Computed values

* LaPtAuIn2 (space group P4/nmm): DFT-PBEsol density of states within about 0.2 eV of the Fermi level 0.637 states/eV per atom
* epsilon-Ag3Sn (space group Pmmn): vdW-DF-C09 density of states within about 0.2 eV of the Fermi level 0.283 states/eV per atom
* Mn2CoGe (space group P4/mmm), biaxial ε_∥ = +3%, (001) plane: PBEsol+SOC density of states within about 0.2 eV of the Fermi level 0.871 states/eV per atom, largest spin moment on one atom 2.257 μB, largest orbital moment on one atom, in size 0.059 μB
* ScGaGe (space group Cmcm), with the lattice vectors of ScSiGe: DFT-HSE06 density of states within about 0.2 eV of the Fermi level 0.300 states/eV per atom, shear modulus (Hill average) 39.17 GPa, Young's modulus (Hill average) 104.1 GPa, Poisson's ratio (Hill average) 0.329, longitudinal speed of sound in a polycrystal 5.099 km/s, transverse speed of sound in a polycrystal 2.576 km/s
* Mg6Ni2Ag (space group P-3m1): optB86b-vdW density of states within about 0.2 eV of the Fermi level 0.458 states/eV per atom
* TiMnCoGa (space group F-43m), biaxial ε_∥ = -0.8%, (001) plane: DFT-PBEsol density of states within about 0.2 eV of the Fermi level 1.062 states/eV per atom, mean Fermi velocity 1.337 10⁵ m/s, spin polarisation near the Fermi level -89.29 %, largest spin moment on one atom 0.904 μB, magnetocrystalline anisotropy (positive for an easy axis) -0.004 meV/atom, magnetocrystalline anisotropy per volume (positive for an easy axis) -0.056 MJ/m³
* Co5Al3 (space group P3m1): DFT-r2SCAN density of states within about 0.2 eV of the Fermi level 0.603 states/eV per atom, spin polarisation near the Fermi level -55.51 %, largest spin moment on one atom 2.025 μB
* Ni3Co (space group P63/mmc), +2.4% biaxial strain in the (0001) plane, other dimensions held: MS-B86bl (remark: doubtful: the cells may be in different spin or electronic states, so their differences needn't come from the stated change) density of states within about 0.2 eV of the Fermi level 0.926 states/eV per atom, spin polarisation near the Fermi level -67.59 %, largest spin moment on one atom 1.971 μB [lab value: unstrained Ni3Co (Fm-3m): ordered moment 1.9 μB (for Co, neutron diffraction)]
* Cu6Pd2BiSb (space group P-6m2), with the lattice vectors of Cu6In2BiSb: BLYP (remark: doubtful: the k-mesh, or the interpolation on it, may be too coarse) density of states within about 0.2 eV of the Fermi level 0.337 states/eV per atom
* Mg2Ni2Si3 (space group C2/m), +2% uniaxial strain parallel to [100]: rSCAN density of states within about 0.2 eV of the Fermi level 0.283 states/eV per atom
* B20 PdAl: DFT (LDA) density of states within about 0.2 eV of the Fermi level 0.269 states/eV per atom
* CaYB2O6 (space group R-3): rSCAN (remark: doubtful: the average over energy may be far from the value at the Fermi level itself, and can even change the other way) density of states within about 0.2 eV of the Fermi level 0.711 states/eV per atom
* AgInBi (space group R3m): rMGGAC density of states within about 0.2 eV of the Fermi level 0.362 states/eV per atom
* ZrNi2P2 (space group I4/mmm): DFT-r2SCAN density of states within about 0.2 eV of the Fermi level 0.332 states/eV per atom
* Hf4BC3 (space group Pm-3m): DFT-r2SCAN density of states within about 0.2 eV of the Fermi level 0.254 states/eV per atom
* Nb2S3Te, free-standing 2D crystal, +1.6% uniaxial strain along the shortest lattice vector: DFT-HSE06 density of states within about 0.2 eV of the Fermi level 0.386 states/eV per atom, energy relative to the unstrained cell 1.977 meV/atom, uniaxial stress, positive in tension 1.335 N/m